Simulation summary

bare amorphous InGaZnO₄ substrate, C atom (bonded to H and 2 C; one of 3 alike) of intact adsorbed pyridine, coverage 0.86 per nm² | PBEsol ΔSCF on r²SCAN+rVV10 geometries (remark: not checked against measurements; one small patch, and a learned potential made the glass) | core-level C 1s binding-energy shift (relative to C bonded to H and 2 C in gaseous pyridine, 1.39 and 1.39 Å from its heavy neighbours): 0.64 eV